Simulation summary

| Compound | System | Method | Remark | Result |
|---|---|---|---|---|
| decomposition of surface-bound Ru(CH₃C(O)CHC(CH₂)O)(acac) to adsorbed ruthenium mono(acetylacetonate) and adsorbed CH₃C(O)CHC(CH₂)O on the ruthenium (101̄1) surface | acac: acetylacetonate | rev-vdW-DF2 | this method missed its lab check | forward activation barrier from the adsorbed reactant 1.49 eV |
| elementary step H₂O* → OH* + H* on O-covered Mo(110) with 15.2 preadsorbed O atoms per nm² | 1.12 nm² cell | rev-vdW-DF2 | this method missed its lab check on clean surfaces' barriers; the surface itself rearranges; the barrier may be too high, as the path starts above the reactants' lowest state; the layer rearranges into a higher form than its reference, and a lower one may exist | forward activation barrier from the adsorbed reactant 4.06 eV; E_a,rev (from separately adsorbed products) 3.14 eV |